Simulation summary

## PtNiAl$_{2}$ intermetallic (Pmn2$_{1}$)
DFT (LDA) results
density of states within about 0.2 eV of the Fermi level: 0.355 states/eV per atom

## magnesium lead oxide (MgPbO$_{2}$) (P4mm)
PBE+D3(BJ) results
computed band gap: 1.66 eV